crystal; symmetry; system; functional; remark; result
monoclinic ZrO₂; P2₁/c, no. 14; zirconium interstitial, charge -1, spin 1/2, about C1 symmetry, nucleus: Zr with 7 O at 2.10 to 2.36 Å and 1 Zr at 2.63 Å, 5.11 Å from the atom with the most spin; DD-PBE0 on HSE06 geometries; -; ∫(ρ↑ − ρ↓) dV over the atom's Voronoi cell 0.146 electrons
adatom of scandium on the L12 Al₃Sc(211) surface terminated by both aluminum and scandium; -; ideal cut, lowest-energy termination; r²SCAN + transition-state theory with r²SCAN vibrations; "this method missed its lab check on pure metals' adatoms; uses lower magnetic states in which it wasn't relaxed"; "log10[Dd (cm²/s)] along [011̄] at T = 300 °C -3.9; log10 of the surface mass-transport diffusivity δD (cm³/s) at 100 °C along [011̄], stoichiometric crystal -31.1; log10 of the surface mass-transport diffusivity δD (cm³/s) at 300 °C along [011̄], stoichiometric crystal -23.8; log10 of the surface mass-transport diffusivity δD (cm³/s) at 400 °C along [011̄], stoichiometric crystal -21.8"
monoclinic HfO2; P21/c; interstitial Ir, net spin 1 μB at charge 0 and 0 μB at charge -1, in a metastable form at charge 0; hybrid DFT (HSE06); one charge is never the lowest (negative U); "trap level Et − Ev (0/1-) 3.40 eV; trap depth Ec − Et (0/1-) 2.32 eV"
the aqueous equilibrium [AuBr(H2O)3]²⁺ + Br⁻ ⇌ [AuBr2(H2O)2]⁺ + H2O; -; -; r²SCAN-D4/SMD//B3LYP-D4 with no outer waters; "the same calculation in ωB97M-V/SMD missed its lab check; the method's mean absolute error on like measurements is 8.8 log units"; log10 of the association constant at 25 °C 26.6
an intermediate of the gas-phase ligand exchange RhF6 + AlCl3 → RhClF5 + AlCl2F; -; quartet, whose only reacting bonds are the old Rh-F and the new Al-F; PBE0-D3(BJ)//ωB97X-D3(BJ); not checked against measurements; relative enthalpy at 298 K (vs. separated reactants) -179.0 kJ mol⁻¹
amorphous SiO2 with 4.1 OH per nm²; -; "C atom (in a molecule with no bond to the surface; bonded to 3 H and C) of intact adsorbed BuNH2, coverage 0.69 per nm²"; r²SCAN+rVV10; "one small patch, and a learned potential made the glass; the surface is metastable, as it has a lower form"; "bonded C–H distance 1.09 Å; C–C bond length 1.52 Å; z coordinate relative to the highest non-hydrogen atom of the slab without adsorbate -1.3 Å"
w-AlN; -; chlorine at an interstitial site, charge +1, no free-carrier scattering, 1e20 defects/cm³, averaged over directions; PBEsol (partly with r²SCAN force constants) + T-matrix and Boltzmann transport; "the same calculation in r2SCAN missed its lab check on dopants that give free carriers; the defect's scattering is probably a little low"; lattice thermal conductivity at 300 K with defect scattering from force-constant changes only (defect mass neglected) 150 W/(m K)
amorphous Si₂N₂O surface model with NH₂, OH and NH groups at respective areal densities of 1.7, 3.4 and 3.4 nm⁻²; -; reaction aniline → NHPh* + H* (by N-H scission, opening one of the surface's Si-N bonds), 1.18 nm² cell; optB88-vdW//r²SCAN+rVV10; "r2SCAN+rVV10 missed its lab check on barriers; its edge-sharing tetrahedra may be unusually reactive; one patch of a glass that a learned potential made; the slab has a lower form"; "Ea from the adsorbed state 1.67 eV; ETS − E(separated reactants) 0.75 eV"
Th at the Σ3 symmetric tilt boundary with (111) boundary plane and [11̄0] tilt axis in fcc Ir; -; one solute atom per 0.77 nm²; DFT (PBEsol); only its sign in r2SCAN was checked against measurements; Δ(2γ_int) per solute atom in the Rice-Wang model, solute at its most stable site on either fracture surface (negative = embrittling) -4.02 eV
In₃AlAs₄; P4̄3m, no. 215; chromium atom occupying an aluminum lattice site, an ordered alloy, with the pure elements as reservoirs; hybrid DFT (HSE06); "a hybrid suits this metal reservoir poorly; not checked against measurements"; "formation energy ΔEf with the Fermi level at the center of the bandgap 1.71 eV; most stable charge state with the Fermi level at midgap 0.00 e; defect formation energy at the valence band maximum (q = +1) 1.54 eV; defect formation energy at the valence band maximum (q = 0) 1.71 eV; defect formation energy at the valence band maximum (q = -1) 2.37 eV"
amorphous Ta₂O₅ film surface with an areal OH density of 4.7/nm²; -; tricarbonyl(2,3-dimethylbutadiene)ruthenium adsorbed, 1.27 nm² cell; transition-state theory on optB88-vdW//r²SCAN+rVV10; "not checked against measurements; one patch of a glass that a learned potential made; the slab has a lower form"; "Arrhenius activation energy for molecular desorption (250 °C) 1.20 eV; common logarithm of k_des in s⁻¹ for the molecularly adsorbed species leaving intact at 150 °C 3.9; common logarithm of k_des in s⁻¹ for the molecularly adsorbed species leaving intact at 250 °C 6.7; common logarithm of k_des in s⁻¹ for the molecularly adsorbed species leaving intact at 350 °C 8.5; common logarithm of k_des in s⁻¹ for the molecularly adsorbed species leaving intact at 450 °C 9.8"
interstitial H in amorphous In2O3; -; charge -1, as a hydroxyl whose O is bonded to In at 2.28 Å, In at 2.35 Å, In at 2.58 Å, with the next O 2.26 Å from H; DFT (r2SCAN); "a learned potential made the glass; this method's wavenumbers just missed their lab check"; "harmonic O–H bond-stretching wavenumber 3712 cm^-1; d(O–H) 0.967 Å; Bader charge of H 0.54 e"
reaction CoCp(CO)2(g) + Si2H6(g) → CoSi2(s) + 5/2 C2H2(g) + 2 CO(g) + 3 H2(g); -; -; ωB97M(2) with measured sublimation enthalpies and rev-vdW-DF2's formation energy of the solid; the same calculation in ωB97M-V missed its lab check; reaction enthalpy at 298 K 5.66 eV
stack of amorphous SiO2 on amorphous InGaZnO4 (model 2); -; interface 1; TASK; "one small model of the interface; the same calculation in HSE06 missed its lab check"; "valence band offset, EV(a-InGaZnO₄) − EV(a-SiO₂) 1.70 eV; CB offset for electrons in a-InGaZnO₄ at the a-SiO₂ barrier, EC(a-SiO₂) − EC(a-InGaZnO₄) 4.33 eV"
SiC; P63mc; In on Si's site at the triple Shockley stacking fault (5,3) on (0001), 4H polytype, Zhdanov numbers counted towards the Si face, charge -1; HSE06 on r²SCAN geometries (VASP); "not checked against measurements; uncertain by about 0.01 eV from the potential step across the fault"; "segregation energy (on the site nearest the fault plane, negative if bound, from the bulk's hexagonal site, from the side of the polar fault on which the guest's energy is lower) 0.142 eV; segregation energy (on the lowest site near the fault, negative if bound, from the bulk's hexagonal site, from the side of the polar fault on which the guest's energy is lower) 0.058 eV"
hydroxylated α-Al2O3(0001), with 15.3 bridging OH per nm²; -; reaction O-H* + Zr(NEtMe)4 → O-Zr(NEtMe)3* + HNEtMe (first ligand exchange), 1.37 nm² cell; rev-vdW-DF2//r²SCAN+rVV10; "r2SCAN+rVV10 missed its lab check on barriers; includes a rearrangement after desorption"; maximum uphill energy along the full pathway through desorption, from any state to any later one 0.41 eV
Si(OSiH₃)₂(CH₃)-OSiH₃ + H2O reaction (aqueous, H₃PO₄-assisted, Si-O cleavage, low-k OSG cluster model); -; 3 further explicit waters, etchant at 1 mol/L, associative path; ωB97M-V/SMD//B3LYP-D4; "this method missed its lab check; the change with temperature is unreliable"; "activation free energy at 80 °C (largest rise from the reactants or any earlier minimum) 117.5 kJ mol⁻¹; common logarithm of the transition-state theory (TST) rate per bond per second in 1 molar etchant at 80 °C -4.5; activation free energy at 160 °C (largest rise from the reactants or any earlier minimum) 134.6 kJ mol⁻¹; common logarithm of the transition-state theory (TST) rate per bond per second in 1 molar etchant at 160 °C -3.3"
hydroxyl-covered MgO(111) bearing 13.1 bridge-bonded OH per nm²; -; -; PBEsol ΔSCF on r²SCAN+rVV10 geometries; -; O 1s binding energy (interior line, about 3 Å deep, referenced to the vacuum level, calibrated to one measured line) 532.36 eV
ZB GaAs; -; platinum atom occupying a gallium lattice site; DD-RSH-CAM; -; no-phonon line energy for electron trapping by the defect in charge state 0 0.83 eV
the aqueous conversion of [ScCl2(H2O)5]⁺ (pentagonal bipyramidal, singlet) to [ScCl2(H2O)4]⁺ (octahedral, singlet); -; balanced by liquid water; r²SCAN-D4/SMD//B3LYP-D4 with no outer waters; not checked against measurements; change in standard Gibbs free energy at 25 °C -15.0 kJ mol⁻¹
zincblende AlSb; -; oxygen atom occupying an antimony lattice site, charge -1, O relaxed off the site; DFT (PBEsol); -; "length of each of the 2 shortest O–Al contacts, counting neighbors of O and of its unrelaxed position 1.87 Å; k_stretch(O–Al) for the 2 nearest Al neighbouring O or its starting site 6.3 eV/Å²; distance r(O–Al) to the 3rd nearest of the Al atoms adjacent to O or to its site before relaxation 1.96 Å; k_stretch(O–Al) for the 3rd closest Al to O among those adjacent to it or to its initial site 2.8 eV/Å²; oxygen–aluminum separation for the 4th closest Al in the combined coordination environment of O and its unrelaxed site 3.28 Å; O–Al stretching force constant for the 4th nearest Al among the neighbors of O and of its initial site 0.3 eV/Å²"
(032) twin boundary in C54 TiSi₂; -; with a the shortest axis and c the longest; r²SCAN + Landauer transport; this method missed its lab check on pure metals' clean boundaries; "spin-up areal resistance 3.47 fΩ m²; AR_↓ 3.91 fΩ m²"
a-In-Zn-O (cation ratio In:Zn = 1:3); -; "Zn atom (neighbours O at 1.87, 1.87 and 1.89 Å; nearest metal Zn at 3.10 Å; 2.71 Å from the defect) at an O vacancy (charge +2; the missing O was bonded to 1 In and 3 Zn; nearest metals Zn at 2.0 Å, Zn at 2.3 Å, In at 2.6 Å, Zn at 2.7 Å and Zn at 3.3 Å)"; LAK ΔSCF on r²SCAN geometries; "not checked against measurements; a learned potential made the glass; without the cell's charged background, about 0.2 eV higher per unit of positive charge"; EB(Zn 2p) − ⟨EB(Zn 2p, defect-free film)⟩ 0.23 eV
clean (110) surface of NiAl; -; "surface Ni atom (bonded to 6 Al and 3 Ni, and to N of the adsorbate; level with the adsorbate-free surface's top heavy atom) beside reacted N2O (split into N2 (on Ni) and O (on Al and Ni)), coverage 1.08 per nm²"; PBEsol ΔSCF on r²SCAN+rVV10 geometries; "its lab check passed, but had no case like this; other products may be lower"; "Ni 2p3/2 BE (vs. EF, one-point calibration to experiment) 853.00 eV; EB(Ni 2p3/2) − EB(substrate Ni 2p3/2) 0.12 eV"